- AuCu4 (I4/mmm): DFT-PBEsol bulk modulus 166 GPa